Computed values

When the (100) V8Au surface in I4/mmm (film 17.7 angstroms in thickness) is calculated with HISS (remark: doubtful: a missing or small moment may come from starting with too little spin, or none), the work function Φ is 3.44 eV.
We ran optB88-vdW on the (001) Ir2Rh surface in I41/amd (film 22.9 angstroms in thickness) and found that its work function Φ is 5.50 eV.
We ran HSE06 on the (010) TaNiGe surface in Pnma (film 3.7 angstroms in thickness) and found that its work function Φ is 4.50 eV.
When the (010) CoPTe surface in P21/c (film 11.5 angstroms in thickness) is calculated with r2SCAN, the work function Φ is 4.83 eV.
We ran PBEsol on a thin (101)-oriented layer of Ti2Ni (around 14 Å thick, {310} surface in the parent cubic setting, substitutional Zr on the outermost Ti sites) and found that its work function Φ is 3.20 eV.
We ran r2SCAN on the (10-10) surface of BaIrRh2In4 in R-3m (6.5 Å film) and found that its work function Φ is 3.66 eV.
When the (101) Nb5W4Mo surface in P4/mmm (film 9.4 angstroms in thickness) is calculated with HISS, the work function Φ is 3.89 eV.
We ran r²SCAN+D3(BJ) on the (100) Pd8InAl2 surface in C2/m (film 6.4 angstroms in thickness) and found that its work function Φ is 4.63 eV.
When the (100) La4InTe3 surface in I4/mmm (film 9.6 angstroms in thickness) is calculated with HSE12, the work function Φ is 3.07 eV.
We ran MS0 on the (100) Co2Cu5 surface in Immm (film 4.9 angstroms in thickness) and found that its work function Φ is 4.30 eV.
When the (11-20) CoPt3Ni3 surface in R3m (film 6.6 angstroms in thickness) is calculated with PBEsol, the work function Φ is 4.91 eV.
When the (001) BaIr4In6 surface in I-42m (film 9.9 angstroms in thickness) is calculated with r²SCAN+SOC, the work function Φ is 4.03 eV.
We ran r²SCAN+D3(BJ) on an ultrathin sheet of nickel(II) selenide (NiSe) in R-3m (layer count 1) and found that its work function Φ is 4.84 eV.
We ran HSE03 on the (110) α-zirconium monosilicide surface (film 8.3 angstroms in thickness) and found that its work function Φ is 3.92 eV.
When the (11-20) surface of Nb2CN in P3m1 (6.2 Å film) is calculated with HSE06, the work function Φ is 3.79 eV.
When a (110) film of ScAuAg (about 7 Å thick, with Cd for the outermost Ag) is calculated with OFR2, the work function Φ is 4.19 eV.
We ran r²SCAN+SOC on the (110) MgTaIrZn surface in F-43m (film 4.4 angstroms in thickness) and found that its work function Φ is 4.13 eV.
When the (11-20) surface of Sc3HfSn2C2 in P3m1 (6.7 Å film) is calculated with r2SCAN, the work function Φ is 2.95 eV.
We ran PBEsol on the (11-20) LaYS2 surface in R-3m (film 5.9 angstroms in thickness) and found that its work function Φ is 2.46 eV.
We ran r2SCAN on the (0001) surface of NbMo3 in R-3m (3.7 Å film) and found that its work function Φ is 3.81 eV.
When a thin (110)-oriented layer of RuPdGa2 (about 9 Å thick, with aluminum in place of the outermost gallium) is calculated with PBEsol, the work function Φ is 4.89 eV.
When the (11-20) InSnSb surface in P3m1 (film 4.3 angstroms in thickness) is calculated with r²SCAN+SOC, the work function Φ is 4.29 eV.
We ran optB88-vdW on the (100) Co3Ga2Ge2 surface in Immm (film 5.8 angstroms in thickness) and found that its work function Φ is 4.94 eV.
When a thin (100)-oriented layer of BaPd2Sb2 (about 7 Å thick, with copper in place of the outermost palladium) is calculated with HSEsol, the work function Φ is 3.92 eV.